S diffusing outward at the Ir(111) surface, 1.7 S atoms/nm², from its most stable site up to 2.15 Å deep to that on the surface by RPBE + harmonic transition-state theory on rescaled rev-vdW-DF2 geometries and vibrations (remark: not checked against measurements; metastable, as a structure with a displaced host atom lies lower) → log10 of the rate constant in s⁻¹ (200 °C) 12.9, log10 of the rate constant in s⁻¹ (300 °C) 12.9, log10 of the rate constant in s⁻¹ (400 °C) 12.9